First-principles data

## bare tungsten(110), reaction Hf(OiPr)4 → C12H27HfO4* + H* (by C-H scission; Hf(OiPr)4 = tetraisopropoxohafnium), 1.48 nm² cell, gas at 10 Pa
transition-state theory on r2SCAN+rVV10 results
remark: this method missed its lab check on sticking probabilities; with estimated vibrations
log10 of the net rate per site in s⁻¹ at 150 °C, for this reaction in the absence of competing ones: 4.1
log10 of the net rate per site in s⁻¹ at 250 °C, for this reaction in the absence of competing ones: 4.1
log10 of the net rate per site in s⁻¹ at 350 °C, for this reaction in the absence of competing ones: 4.0
log10 of the net rate per site in s⁻¹ at 450 °C, for this reaction in the absence of competing ones: 4.0